First-principles data

RPBE//rev-vdW-DF2 gives the reaction Al(Me-amd)I2* → Al(Me-amd)I* + I* on Al/Cu-terminated η2-CuAl(001) (axes b < c < a) (Me-amd: N,N'-dimethylacetamidinate) an intrinsic activation energy of the surface step, from the adsorbed reactant of 0.08 eV and an apparent activation energy relative to the gas-phase reactant of -0.59 eV. rev-vdW-DF2 predicts that the reaction Ru(acac)2(CO)* → Ru(acac)(CO)* + acac* on Al/Ru-terminated RuAl(110) (acac: acetylacetonate) (remark: this method missed its lab check) has an intrinsic activation energy of the surface step, from the adsorbed reactant of 0.26 eV. optB88-vdW//rev-vdW-DF2 predicts that SiBrCl* scission to SiCl* + Br* on Si-terminated ZrSi2 (021) (axis convention c < a < b) (remark: the same calculation in rev-vdW-DF2 missed its lab check) has an intrinsic activation energy of the surface step, from the adsorbed reactant of 0.28 eV. rev-vdW-DF2 gives CHCC_ads → CH_ads + C2_ads on ScSi(010) (Sc/Si-term., c < a < b) (remark: this method missed its lab check) an intrinsic activation energy of the surface step, from the adsorbed reactant of 1.37 eV. optB88-vdW//rev-vdW-DF2 predicts that the reaction Co(iPr-amd)2* → Co(CH3CH(CH3)NC(CH2)NCH(CH3)CH3)(iPr-amd)* + H* on Si-terminated CoSi2(111) precovered with 6.1 H per nm² (1.49 nm² cell, iPr-amd: N,N'-diisopropylacetamidinate) (remark: the same calculation in rev-vdW-DF2 missed its lab check on clean surfaces' barriers) has an intrinsic activation energy of the surface step, from the adsorbed reactant of 0.92 eV. rev-vdW-DF2 gives the dissociation of adsorbed Ni(NO) into adsorbed Ni and adsorbed NO on the Al-terminated NiAl(100) surface (remark: this method missed its lab check) an intrinsic activation energy of the surface step, from the adsorbed reactant of 0.92 eV. RPBE//rev-vdW-DF2 predicts that the reaction iPr-dad* → CH3CH(CH3)NCHCHNC(CH3)CH3* + H* on Ni/Si-terminated NiSi(010) (axes b < a < c) (iPr-dad: 1,4-diisopropyl-1,4-diazabutadiene) (remark: may include a sideways shift of the top layer, which this method favours) has an intrinsic activation energy of the surface step, from the adsorbed reactant of 0.98 eV and an apparent activation energy relative to the gas-phase reactant of -0.29 eV. RPBE//rev-vdW-DF2 predicts that the reaction SiH4* → SiH3* + H* on Mo(321) precovered with 6.3 I per nm² (1.11 nm² cell) (remark: an adsorbed state may be short-lived; it may split as it lands) has an intrinsic activation energy of the surface step, from the adsorbed reactant of 0.02 eV. RPBE//rev-vdW-DF2 gives the reaction SiH3CH3* → CH3* + SiH3* on Si-terminated NbSi2(10-12) precovered with 6.5 Br per nm² (1.53 nm² cell) (remark: the surface itself rearranges; an adsorbed state may be short-lived; the layer rearranges into a higher form than its reference, and a lower one may exist; the reactant is unbound in this method, so this means little) an intrinsic activation energy of the surface step, from the adsorbed reactant of 2.41 eV. RPBE//rev-vdW-DF2 gives CH2OH* dissociation to HCHO* + H* at the (100) surface of iridium an intrinsic activation energy of the surface step, from the adsorbed reactant of 0.62 eV. optB88-vdW//rev-vdW-DF2 predicts that the reaction AlH3(N(CH3)3)* → AlH2(N(CH3)3)* + H* on Al/Ir-terminated IrAl(110) precovered with 3.9 Al per nm² (simulation cell of 1.02 nm² in the surface plane) (remark: the same calculation in rev-vdW-DF2 missed its lab check on clean surfaces' barriers; the surface itself rearranges; the barrier may be far too high, as the path may not begin at the reactant's lowest pose; the saddle has no imaginary mode on a rigid slab; an earlier saddle may be higher) has an intrinsic activation energy of the surface step, from the adsorbed reactant of 0.28 eV. rev-vdW-DF2 predicts that the reaction Ni(CH2CHCH2)(Cp)* → Ni(CH2CHCH2)* + (Cp)* on Ni-terminated δ-Ni2Si(100) (axes b < a < c) precovered with 3.8 Cl per nm² (simulation cell of 1.05 nm² in the surface plane) (remark: this method missed its lab check on clean surfaces' barriers; the layer rearranges into a higher form than its reference, and a lower one may exist; close to its periodic image, so may depend on the cell's size; DFT didn't follow the whole path) has an intrinsic activation energy of the surface step, from the adsorbed reactant of 0.49 eV, an apparent activation energy relative to the gas-phase reactant of -1.84 eV and a change in apparent activation energy relative to the clean surface, both measured from the gas phase of 1.14 eV. rev-vdW-DF2 predicts that the reaction Ni(tmeda)Cl2* → Ni(tmeda)Cl* + Cl* on Al-terminated Ni2Al3(10-11) (tmeda: tetramethylethylenediamine) (remark: this method missed its lab check; it probably has a faster way to split) has an intrinsic activation energy of the surface step, from the adsorbed reactant of 0.01 eV and an apparent activation energy relative to the gas-phase reactant of -4.90 eV. RPBE//rev-vdW-DF2 gives (CH3)3CNH2* dissociation to CH3C(CH2)(CH3)NH2* + H* at the (111) surface of platinum an intrinsic activation energy of the surface step, from the adsorbed reactant of 1.12 eV and an apparent activation energy relative to the gas-phase reactant of 0.71 eV. RPBE//rev-vdW-DF2 predicts that the reaction SiH4* → SiH3* + H* on Si-terminated PtSi(011) (axes b < a < c) precovered with 17.7 Pt per nm² (1.58 nm² cell) (remark: an adsorbed state may be short-lived; it may split as it lands; the saddle has no imaginary mode on a rigid slab; the reactant is unbound in this method, so this means little) has an intrinsic activation energy of the surface step, from the adsorbed reactant of 0.14 eV. optB88-vdW//rev-vdW-DF2 predicts that the elementary step Hf(NH2)I3* → HfI3* + NH2* on HfN(100) with mixed Hf/N termination (remark: the same calculation in rev-vdW-DF2 missed its lab check) has an intrinsic activation energy of the surface step, from the adsorbed reactant of 1.40 eV.